DD-r2SCANH with spin-orbit coupling run on monoclinic bismuth bromide (#12) finished: DD-r²SCANH direct–fundamental gap difference Eg,dir − Eg = 0.00 eV
DD-r2SCANH with spin-orbit coupling run on KTa(BO3)2 (R-3) finished: DD-r²SCANH direct–fundamental gap difference Eg,dir − Eg = 0.00 eV
DD-r2SCANH with spin-orbit coupling run on rhombohedral CsTaB2O6 (#166) finished: DD-r²SCANH direct–fundamental gap difference Eg,dir − Eg = 0.01 eV
DD-r2SCANH with spin-orbit coupling run on RhBO3 (R-3c) finished: DD-r²SCANH direct–fundamental gap difference Eg,dir − Eg = 0.03 eV
DD-r2SCANH with spin-orbit coupling run on Rb2LiSeI (P4/nmm) finished: DD-r²SCANH direct–fundamental gap difference Eg,dir − Eg = 0.00 eV
DD-r2SCANH with spin-orbit coupling run on AgBiP2Se6 (P312) finished: DD-r²SCANH direct–fundamental gap difference Eg,dir − Eg = 0.05 eV
DD-r2SCANH with spin-orbit coupling run on double perovskite TaGaCa2O6 finished: DD-r²SCANH direct–fundamental gap difference Eg,dir − Eg = 0.09 eV
DD-r2SCANH with spin-orbit coupling run on CdZn(SCN)4 (C2) finished: DD-r²SCANH direct–fundamental gap difference Eg,dir − Eg = 0.00 eV
DD-r2SCANH with spin-orbit coupling run on Lu3GaO6 (Cmc21) finished: DD-r²SCANH direct–fundamental gap difference Eg,dir − Eg = 0.08 eV
DD-r2SCANH with spin-orbit coupling run on tetragonal Sc2Ba3H2O5 (#139) finished: DD-r²SCANH direct–fundamental gap difference Eg,dir − Eg = 0.14 eV
DD-r2SCANH with spin-orbit coupling run on monoclinic PbCs2GeBr6 (#11) finished: DD-r²SCANH direct–fundamental gap difference Eg,dir − Eg = 0.10 eV
DD-r2SCANH with spin-orbit coupling run on GaHfF7 (Cmme) finished: DD-r²SCANH direct–fundamental gap difference Eg,dir − Eg = 0.07 eV
DD-r2SCANH with spin-orbit coupling run on orthorhombic HfCuNaSe3 (#63) finished: DD-r²SCANH direct–fundamental gap difference Eg,dir − Eg = 0.04 eV
DD-r2SCANH with spin-orbit coupling run on tetragonal SnGaLiSe4 (#82) finished: DD-r²SCANH direct–fundamental gap difference Eg,dir − Eg = 0.00 eV
DD-r2SCANH with spin-orbit coupling run on orthorhombic LuTeI (#63) finished: DD-r²SCANH direct–fundamental gap difference Eg,dir − Eg = 0.13 eV
DD-r2SCANH with spin-orbit coupling run on orthorhombic Cu2LiRbBr4 (#23) finished: DD-r²SCANH direct–fundamental gap difference Eg,dir − Eg = 0.98 eV